Calculated properties

compound; space group; system; theory; remark; result
β-nickel(II) sulfide; -; copper-for-nickel substitution, dopant: Cu, 6.67%; r²SCAN; -; average DOS within approximately ±0.4 eV of the Fermi level 0.508 states/eV per atom
cadmium manganese zinc oxide (Cd₃MnZn₂O₆); Cm, monoclinic; -; GGA-PBE; -; "average DOS within approximately ±0.4 eV of the Fermi level 0.113 states/eV per atom; spin polarization near the Fermi level 63.84 %; largest atomic spin magnetic moment 4.216 Bohr magnetons; mixing enthalpy with respect to Cm CdZnO₂ and Cm CdMnO₂ -9.787 meV atom⁻¹"
TaIrCo2; P4/mmm; Ti substituting for Ta, 12.5% Ti; GGA-PBE; -; average DOS within approximately ±0.4 eV of the Fermi level 0.849 states/eV per atom
HfZrS2Te2; Pm; As substituting for S (site 2 of 4), 25% As; optB88-vdW; -; average DOS within approximately ±0.4 eV of the Fermi level 0.304 states/eV per atom
LiHf₂Rh₄In intermetallic; R3̄m, rhombohedral; -; RPBE; -; average DOS within approximately ±0.4 eV of the Fermi level 0.296 states/eV per atom
aluminum (Al); -; neutral interstitial carbon, supercell of 36 atoms; GGA-PBEsol; -; average DOS within approximately ±0.4 eV of the Fermi level 0.411 states/eV per atom
NbWS₂Se₂; P6̄m2, hexagonal; -; rev-vdW-DF2; doubtful; average DOS within approximately ±0.4 eV of the Fermi level 0.394 states/eV per atom
tungsten molybdenum silicide (W₂Mo₃Si₃); Ibam, orthorhombic; -; GGA-PBEsol; -; average DOS within approximately ±0.4 eV of the Fermi level 0.586 states/eV per atom
vanadium(III) oxybromide (VOBr); -; chlorine-for-oxygen substitution in a sheet, dopant: Cl, 12.5%; r²SCAN; -; "average DOS within approximately ±0.4 eV of the Fermi level 0.403 states/eV per atom; spin polarization near the Fermi level 100 %; total magnetization of the cell 17 Bohr magnetons; largest atomic spin magnetic moment 1.635 Bohr magnetons"
barium scandium silicide (BaSc₄Si₃); P4/mmm, tetragonal; neutral silicon vacancy defect (5-fold site), supercell of 32 atoms; GGA-PBE; -; average DOS within approximately ±0.4 eV of the Fermi level 0.841 states/eV per atom
cobalt nickel silicide (CoNiSi₄); R3̄m, rhombohedral; aluminum-for-silicon substitution (next to 4 Ni), dopant: Al, 12.5%; GGA-PBE; -; average DOS within approximately ±0.4 eV of the Fermi level 0.270 states/eV per atom
Ba3Al3SiGe2; R32; -; r²SCAN; -; average DOS within approximately ±0.4 eV of the Fermi level 0.463 states/eV per atom